{"formula": "(0001) face of hexagonal-phase La2O3 after hydroxylation, with OH at an areal density of 10.0 nm⁻²", "case": "C atom (bonded to H and 2 C, and to La of the surface) of intact adsorbed acetylacetone (enol), coverage 0.83 per nm²", "xc": "r²SCAN+rVV10", "remark": "one of several forms of this termination; the surface is metastable, as it has a lower form; at best metastable, as a reacted form is lower; a bond of the surface opens", "C–H bond length [angstrom]": 1.09, "minimum bond distance r_min(C–C) [angstrom]": 1.37, "longest C–C bond [angstrom]": 1.52, "bond length between adsorbate C and surface La [angstrom]": 3.02, "vertical distance above the highest heavy atom of the adsorbate-free surface [angstrom]": 1.3}
{"formula": "bare W(110) slab", "case": "C atom (bonded to H and 2 C, and to W of the surface; one of 4 alike) of intact adsorbed MgCp2, coverage 0.88 per nm²", "xc": "r²SCAN+rVV10", "remark": "partly dissociated, with a bond stretched by over 18%", "C–H bond length [angstrom]": 1.09, "minimum bond distance r_min(C–C) [angstrom]": 1.44, "longest C–C bond [angstrom]": 1.50, "bond length between adsorbate C and surface W [angstrom]": 2.26, "vertical distance above the highest heavy atom of the adsorbate-free surface [angstrom]": 2.4}
{"formula": "fluorinated wurtzite ZnO(10-10), with 11.9 F per nm²", "case": "C atom (in C2H6Al; bonded to 3 H and Al) of reacted AlMe2Cl (split into C2H6Al (on F, O and Zn) and Cl (on Zn)), coverage 0.75 per nm²", "xc": "r²SCAN+rVV10", "remark": "the surface is metastable, as it has a lower form; other products may be lower", "C–H bond length [angstrom]": 1.09, "C–Al bond length [angstrom]": 1.93, "vertical distance above the highest heavy atom of the adsorbate-free surface [angstrom]": 1.7}
{"formula": "clean β-Ga2O3(010) surface", "case": "C atom (in C4H10Al; bonded to 2 H, C and Al) of reacted AlEt3 (split into C4H10Al (on Ga and O) and C2H5 (on Ga)), coverage 0.73 per nm²", "xc": "r²SCAN+rVV10", "remark": "the surface is metastable, as it has a lower form; other products may be lower", "C–H bond length [angstrom]": 1.10, "C-C bond distance [angstrom]": 1.54, "C–Al bond length [angstrom]": 1.96, "vertical distance above the highest heavy atom of the adsorbate-free surface [angstrom]": 2.8}
{"formula": "aminated monoclinic HfO2(001), with 3.8 bridging NH2 and 3.8 bridging OH per nm²", "case": "C atom (bonded to 3 H and O) of intact adsorbed MeOH, coverage 0.95 per nm²", "xc": "r²SCAN+rVV10", "remark": "the surface is metastable, as it has a lower form", "C–H bond length [angstrom]": 1.09, "C–O bond length [angstrom]": 1.43, "vertical distance above the highest heavy atom of the adsorbate-free surface [angstrom]": 2.0}
{"formula": "SiO2(101) (α-cristobalite, 4.9 Cl nm⁻²)", "case": "C atom (in C2H6Al; bonded to 3 H and Al; one of 2 alike) of reacted AlMe3 (split into C2H6AlCl (with Cl from the slab, with no bond to the surface) and CH3 (on Si)), coverage 0.61 per nm²", "xc": "r²SCAN+rVV10", "remark": "other products may be lower", "C–H bond length [angstrom]": 1.09, "C–Al bond length [angstrom]": 1.94, "vertical distance above the highest heavy atom of the adsorbate-free surface [angstrom]": 2.8}
{"formula": "surface-hydroxylated m-ZrO2(-111) (4.5 OH_br/nm²)", "case": "C atom (bonded to 2 H, N and C; one of 4 alike) of intact adsorbed Hf(NEtMe)4, coverage 0.75 per nm²", "xc": "r²SCAN+rVV10", "remark": "at best metastable, as a reacted form is lower; a bond of the surface opens", "C–H bond length [angstrom]": 1.09, "C–N bond length [angstrom]": 1.49, "C-C bond distance [angstrom]": 1.53, "vertical distance above the highest heavy atom of the adsorbate-free surface [angstrom]": 2.1}
{"formula": "bare Ta(110) slab", "case": "C atom (in C10H8Mg; bonded to H and 2 C, and to Ta of the surface; one of 2 alike) of reacted MgCp2 (split into C10H8Mg (on Ta) and 2 × H (on Ta)), coverage 0.81 per nm²", "xc": "r²SCAN+rVV10", "remark": "other products may be lower", "C–H bond length [angstrom]": 1.09, "minimum bond distance r_min(C–C) [angstrom]": 1.44, "longest C–C bond [angstrom]": 1.50, "bond length between adsorbate C and surface Ta [angstrom]": 2.33, "vertical distance above the highest heavy atom of the adsorbate-free surface [angstrom]": 2.5}
{"formula": "bare AlN(10-10)", "case": "C atom (bonded to 3 H and Pt; C-Pt 2.05 Å; one of 2 alike) of adsorbed Pt(MeCp)Me3 (with a ligand detached from its metal), coverage 1.08 per nm²", "xc": "r²SCAN+rVV10", "remark": "partly dissociated, with a bond stretched by over 18%", "C–H bond length [angstrom]": 1.09, "vertical distance above the highest heavy atom of the adsorbate-free surface [angstrom]": 3.5}
{"formula": "bare β-Si3N4(0001)", "case": "C atom (bonded to 3 H and N; C-N 1.49 Å; one of 2 alike) of intact adsorbed ZrCp(NMe2)3, coverage 0.67 per nm²", "xc": "r²SCAN+rVV10", "remark": "the surface is metastable, as it has a lower form; partly dissociated, with a bond stretched by over 18%", "C–H bond length [angstrom]": 1.09, "vertical distance above the highest heavy atom of the adsorbate-free surface [angstrom]": 2.4}
{"formula": "bare Cu(111) slab", "case": "C atom (bonded to 3 H and C; one of 6 alike) of intact adsorbed Mo(NtBu)2(NMe2)2, coverage 0.67 per nm²", "xc": "r²SCAN+rVV10", "C–H bond length [angstrom]": 1.09, "C-C bond distance [angstrom]": 1.53, "vertical distance above the highest heavy atom of the adsorbate-free surface [angstrom]": 4.9}
{"formula": "amorphous Ta2O5 with 4.7 OH per nm²", "case": "C atom (in C9H24N3Zr; bonded to 3 H and C; one of 3 alike) of the adsorbed product of the step O-H* + Zr(NEtMe)4 → O-Zr(NEtMe)3* + HNEtMe, coverage 0.79 per nm²", "xc": "r²SCAN+rVV10", "remark": "one small patch, and a learned potential made the glass; the surface is metastable, as it has a lower form; the product may have lower forms", "C–H bond length [angstrom]": 1.09, "C-C bond distance [angstrom]": 1.52, "vertical distance above the highest heavy atom of the adsorbate-free surface [angstrom]": 0.9}